Simulation summary

| compound | symmetry | system | method | remark | result |
|---|---|---|---|---|---|
| cobalt aluminide | Pm-3m | unsupported (110) film with a thickness of 0.8 nm, made, 4 atomic layers, with 8.9 O atoms/nm² adsorbed in an ordered layer on the top face | r2SCAN on rescaled PBEsol geometries | - | density of states at the Fermi energy per conductor atom 0.668 states/(eV atom) |
| antipolar orthorhombic (Pbca) Hf0.5Zr0.5O2 with Al on 3.12% of the cation sites, Y on 3.12% of the cation sites and compensating vacancies on 1.56% of the O sites | - | stress-free, one quasi-random Hf15Zr15AlYO63 cell | r2SCAN | not checked against measurements | shortest pseudocubic lattice parameter 5.031 Å; middle pseudocubic lattice parameter 5.088 Å; longest pseudocubic lattice parameter 5.242 Å |